DFT results

compound, functional, remark, result
a single Al adatom at an A step (with a square microfacet) of Ir(111), transition-state theory on RPBE with r²SCAN+rVV10's prefactor, the same calculation in r2SCAN+rVV10 missed its lab check on barriers, adatom jump rate per path on the terrace at 25 °C 8.4e+08 s⁻¹; adatom jump rate per path on the terrace at 100 °C 4.8e+09 s⁻¹; adatom jump rate per path on the terrace at 250 °C 3.4e+10 s⁻¹; adatom jump rate per path on the terrace at 400 °C 1e+11 s⁻¹
a single In adatom at an A step (with a square microfacet) of Pd(111), transition-state theory on PBEsol, the same calculation in r2SCAN+rVV10 missed its lab check on barriers, adatom jump rate per path on the terrace at 25 °C 3.6e+10 s⁻¹
single Ta adatom at a square-microfacet (A-type) step on the Hf(0001) surface, transition-state theory on PBEsol, "the same calculation in r2SCAN+rVV10 missed its lab check on barriers; functionals disagree on its spin; only a scale, as the barrier is under 3 kT", adatom jump rate per path on the terrace at 400 °C 8.7e+10 s⁻¹
single Ag adatom at a square-microfacet (A-type) step on the Al(111) surface, transition-state theory on r²SCAN+rVV10, "this method missed its lab check on barriers; only a scale, as the barrier is under 3 kT", adatom jump rate per path on the terrace at 100 °C 8e+10 s⁻¹; adatom jump rate per path on the terrace at 250 °C 1.8e+11 s⁻¹; adatom jump rate per path on the terrace at 400 °C 2.8e+11 s⁻¹
"a single Rh adatom at an A step (with a square microfacet), with Zn in every second site of its edge, of Rh(111)", transition-state theory on r²SCAN+rVV10 with PBEsol's prefactor, "this method missed its lab check on barriers; the slab's magnetism may be an artefact; the added element's arrangement is assumed; the prefactor is assumed, and may be tenfold off", adatom jump rate per path on the terrace at 25 °C 1.7e+09 s⁻¹; adatom jump rate per path on the terrace at 100 °C 8.4e+09 s⁻¹; adatom jump rate per path on the terrace at 250 °C 5.3e+10 s⁻¹
isolated Ni atom adsorbed at the B-type ledge of Mg(0001) (triangular microfacet geometry), transition-state theory on RPBE with r²SCAN+rVV10's prefactor, "the same calculation in r2SCAN+rVV10 missed its lab check on barriers; the adatom is metastable, as it's lower once it enters or rearranges the surface; only a scale, as the barrier is under 3 kT", adatom jump rate per path on the terrace at 100 °C 2.2e+11 s⁻¹; adatom jump rate per path on the terrace at 250 °C 4.5e+11 s⁻¹; adatom jump rate per path on the terrace at 400 °C 6.8e+11 s⁻¹
single Al adatom at a square-microfacet (A-type) step on the Co(0001) surface, transition-state theory on RPBE, "the same calculation in r2SCAN+rVV10 missed its lab check on barriers; only a scale, as the barrier is under 3 kT", adatom jump rate per path on the terrace at 25 °C 5.7e+11 s⁻¹; adatom jump rate per path on the terrace at 100 °C 7.4e+11 s⁻¹; adatom jump rate per path on the terrace at 250 °C 9.9e+11 s⁻¹; adatom jump rate per path on the terrace at 400 °C 1.2e+12 s⁻¹